Simulation summary

Within r2SCAN meta-GGA, an In atom (bonded to 4 O; 3.29 Å from the defect) at an O vacancy holding one H (charge +1; as H on metal; the missing O was bonded to 1 In, 2 Ga and 1 Zn; nearest metals Ga at 1.9 Å, In at 2.4 Å, Zn at 2.5 Å, Ga at 2.6 Å and Ga at 3.5 Å) in amorphous In-Ga-Zn oxide (In:Ga:Zn = 3:2:1) (remark: such values missed their lab check, which had only other elements; a learned potential made the glass) is found to have a C_Q (e²qQ/h) of ¹¹⁵In of 287 MHz and an EFG tensor asymmetry of 0.35.